Mo2W4HfTa (space group P-4m2, tetragonal) by DFT (PBEsol) -> lowest ω_opt(Γ) (< 0 if imaginary) 111.4 1/cm, phonon contribution to the basal-plane electrical resistivity at 300 K 5.062 μΩ cm, ρ_c (phonon-limited, 300 K) 4.938 μΩ cm, λ_e-ph 0.237, electron mean free path at 300 K 16.99 nm
BaKBO3 (space group C2/m, monoclinic) by DFT-LDA (remark: doubtful: it includes the strain energy of another functional's geometry) -> E_f -2.75 eV per atom
Mg2ScCu (space group F-43m) by DFT (PBEsol) -> electronic DOS in a window of about ±0.2 eV centered on the Fermi energy 0.606 states/eV per atom, Fermi velocity averaged over the Fermi surface 3.839 10⁵ m/s, VRH shear modulus G 33.34 GPa, VRH Young's modulus 84.80 GPa, C11 84.63 GPa, C12 50.56 GPa
HfCaO3 (space group Cmcm, orthorhombic) by DFT (r2SCAN) (remark: without LO-TO splitting) -> top zone-centre optical mode 742 1/cm